First-principles data

DFT (LDA) gives Au substituting for Pd in B2 PdAl in Pm-3m (1 in 16) a density of states N(E) averaged over approximately E_F ± 0.4 eV of 0.325 states/eV per atom.

AM05 predicts that Cd substituting for Mg (next to 10 Mg) in monoclinic CaMg11Pd in C2/m, monoclinic (4.55% Cd) has a density of states N(E) averaged over approximately E_F ± 0.4 eV of 0.479 states/eV per atom.

r²SCAN-L predicts that rhombohedral ZrInSeS in R3m, rhombohedral has a density of states N(E) averaged over approximately E_F ± 0.4 eV of 0.436 states/eV per atom.

DFT-PBEsol gives hexagonal FeNiAs in P-62m, hexagonal (remark: not the ground state) a density of states N(E) averaged over approximately E_F ± 0.4 eV of 0.804 states/eV per atom, a spin polarisation near the Fermi level of -51.52 % and a highest spin magnetic moment among all atomic sites of 1.536 Bohr magnetons.

r²SCAN+SOC gives Y4AsP2Se in P2/m a density of states N(E) averaged over approximately E_F ± 0.4 eV of 0.224 states/eV per atom.

r²SCAN+SOC gives a neutral Zr-on-Ag antisite defect in cubic ScZrIrAg in F-43m, cubic (32-atom cell) a density of states N(E) averaged over approximately E_F ± 0.4 eV of 0.738 states/eV per atom.

PBEsol+U gives rhombohedral SrPuO4 in R-3m, rhombohedral (remark: doubtful) a density of states N(E) averaged over approximately E_F ± 0.4 eV of 0.321 states/eV per atom and a spin polarisation near the Fermi level of 85.94 %.

PBEsol+SOC gives Sb substituting for Pd in δ-Pd2Al3 (1 in 12) a density of states N(E) averaged over approximately E_F ± 0.4 eV of 0.219 states/eV per atom.

MS1 gives Sn substituting for Ge in orthorhombic La5Rh2Ge in Fmmm, orthorhombic (1 in 4) a density of states N(E) averaged over approximately E_F ± 0.4 eV of 0.872 states/eV per atom.

r²SCAN+rVV10 gives triclinic Hf2Pt8AlNi5 in P1, triclinic (far pair) a density of states N(E) averaged over approximately E_F ± 0.4 eV of 0.645 states/eV per atom, a spin polarisation near the Fermi level of -39.25 % and a highest spin magnetic moment among all atomic sites of 1.022 Bohr magnetons.

BEEF-vdW predicts that tetragonal Ir5Sn7 in I4mm, tetragonal has a density of states N(E) averaged over approximately E_F ± 0.4 eV of 0.390 states/eV per atom.

DFT-r2SCAN gives Eu substituting for Sr in orthorhombic Sr2Ag3AlSn4 in C222, orthorhombic (1 in 6) a density of states N(E) averaged over approximately E_F ± 0.4 eV of 0.422 states/eV per atom, a spin polarisation near the Fermi level of 43.76 %, a net μ_spin per cell of 6.926 Bohr magnetons and a highest spin magnetic moment among all atomic sites of 6.536 Bohr magnetons.

DFT-HSE06 gives orthorhombic Sc3FeC3 in Cmcm, orthorhombic a density of states N(E) averaged over approximately E_F ± 0.4 eV of 0.341 states/eV per atom, a spin polarisation near the Fermi level of 1.73 % and a highest spin magnetic moment among all atomic sites of 1.887 Bohr magnetons.

MS0 predicts that a neutral missing Sc atom (12-fold site) in tetragonal Mg3Sc4Rh in P4/mmm, tetragonal (32-atom cell) has a density of states N(E) averaged over approximately E_F ± 0.4 eV of 0.797 states/eV per atom.

DFT-r2SCAN gives a neutral missing Hf atom in rhombohedral HfTi3CrC5 in R3m, rhombohedral (40-atom cell) (remark: doubtful: the cells may be in different spin or electronic states, so their differences needn't come from the stated change) a density of states N(E) averaged over approximately E_F ± 0.4 eV of 0.324 states/eV per atom, a spin polarisation near the Fermi level of 25.85 %, a net μ_spin per cell of 6.205 Bohr magnetons and a highest spin magnetic moment among all atomic sites of 1.839 Bohr magnetons.

DFT-PBEsol gives Sc substituting for Sr in infinite-layer SrCuO2 (1 in 8) a density of states N(E) averaged over approximately E_F ± 0.4 eV of 0.175 states/eV per atom.

AM05 gives trigonal Fe3Co5 in P3m1, trigonal a density of states N(E) averaged over approximately E_F ± 0.4 eV of 1.247 states/eV per atom, a spin polarisation near the Fermi level of -44.12 % and a highest spin magnetic moment among all atomic sites of 2.475 Bohr magnetons.

DFT-r2SCAN gives vanadium substituting for Cr in rhombohedral Y2CrFe in R3m, rhombohedral (1 in 7) a density of states N(E) averaged over approximately E_F ± 0.4 eV of 1.094 states/eV per atom.

WC gives monoclinic CoPd3Si4 in Pm, monoclinic a density of states N(E) averaged over approximately E_F ± 0.4 eV of 0.284 states/eV per atom.

r²SCAN-L predicts that In substituting for Ti (12-fold site) in tetragonal Ti5Se4 in I4/m, tetragonal (1 in 15) has a density of states N(E) averaged over approximately E_F ± 0.4 eV of 0.724 states/eV per atom.

DFT-r2SCAN predicts that rhombohedral Ca4LaY3Te8 in R-3m, rhombohedral has a density of states N(E) averaged over approximately E_F ± 0.4 eV of 0.437 states/eV per atom.

DFT-HSE06 predicts that tetragonal TaNi4P2 in P4_2/mnm, tetragonal has a density of states N(E) averaged over approximately E_F ± 0.4 eV of 0.415 states/eV per atom.

DFT-r2SCAN predicts that a neutral Cu vacancy in NiCuSn2 in Pmma (32-atom cell) has a density of states N(E) averaged over approximately E_F ± 0.4 eV of 0.460 states/eV per atom.

DFT-r2SCAN gives a neutral missing Sb atom (site 1 of 5) in tetragonal In6AsSb5 in P4mm, tetragonal (24-atom cell) a density of states N(E) averaged over approximately E_F ± 0.4 eV of 0.401 states/eV per atom.